First-principles data

Compound, Symmetry, System, Theory, Remark, E_vac − E_CBM [eV], expt.
SnZnSSe, -, "Ga incorporated on the Zn sublattice in a sheet, sublattice concentration 1/9", HSE06, "doubtful: the run may have ended in a false, metastable or unconverged electronic or spin state", 3.80, -
stannite CuZn2InS4, I-42m, "(100) surface, 10.8 Å film", HSE06, -, 3.29, -
Pb2Sn4S3Se3, P2/m, "(110) surface, 10.8 Å film", PBEsol, -, 4.36, -
rhombohedral ordered Mg0.4Zn0.6S0.6Te0.4, R3m, "(11-20) slab, slab thickness = 4.1 Å", WC, -, 2.56, -
YAgS2, P-421m, "(001) surface, 12.2 Å film", r2SCAN, -, 3.37, -
monoclinic Ni2Ge3O8, C2/m, "(110) slab, slab thickness = 4.9 Å", vdW-DF2, -, 5.82, -
rhombohedral ordered Rb0.5Na0.5HgBr3, R-3, "(11-20) slab, slab thickness = 7.1 Å", PBEsol, "doubtful: the cells may differ in a second way, such as a distortion that only some of them made, so their differences needn't come from the stated change", 4.08, -
anatase TiO2, I41/amd, "(101) surface, 7.0 Å film", r2SCAN+D3(BJ)-ATM, -, 4.73, "TiO2 (anatase, I41/amd): electron affinity 3.9 eV"
ordered Hf0.75Ti0.25SSe, -, 2D sheet, r2SCAN+rVV10, -, 5.48, -
HfSe2, R-3m, "sheet, 2 layers", rVV10, -, 5.15, -
monoclinic BaWN3, C2/m, "(010) slab, slab thickness = 5.8 Å", PBEsol, -, 1.96, -
rhombohedral RbLi2YCl6, R-3, "(11-20) slab, slab thickness = 9.7 Å", r2SCAN, -, 2.51, -
orthorhombic AlAsO4, Cmmm, "(100) slab, slab thickness = 6.0 Å", PBEsol, -, 7.89, -
orthorhombic Pb2CdS3, Immm, "(100) slab, slab thickness = 4.0 Å", TPSS, -, 2.81, -
trigonal SrGaSiH, P3m1, "(11-20) slab, slab thickness = 4.2 Å", LDA, -, 3.42, -
CdHg2Se3, Cc, "(010) surface, 13.0 Å film", HISS, -, 4.67, -